According to r2SCAN, the LaTiO3 (001) surface (space group C2/m) (film thickness 17.5 Å) has an E_vac − E_CBM of 2.56 eV. According to HSE12, the NaO2Cl (100) surface (space group C2/c) (film thickness 8.7 Å) has an E_vac − E_CBM of 1.27 eV. At the PBEsol level, the SrAsH (110) surface (space group P2_1/m) (film thickness 6.3 Å) shows an E_vac − E_CBM of 2.66 eV. At the HISS level, the BiGaO3 (11-20) surface (space group R-3) (film thickness 5.2 Å) shows an E_vac − E_CBM of 2.73 eV. According to SOGGA, the (010) surface of Zn5SSe2Te2 (space group Cm) (6.1 Å film) (remark: doubtful: the result may owe much to the strain of another method's geometry) has an E_vac − E_CBM of 3.58 eV. According to SCAN, the (110) surface of Pb2Sn2S3Se (space group P4mm) (14.7 Å film) has an E_vac − E_CBM of 3.49 eV. At the MS0 level, the Li2AcBS4 (100) surface (space group I-42m) (film thickness 9.5 Å) shows an E_vac − E_CBM of 3.73 eV. At the GAM level, the (001) surface of Ni2PtF8 (space group C2/m) (12.5 Å film) (remark: not the ground state) shows an E_vac − E_CBM of 6.62 eV.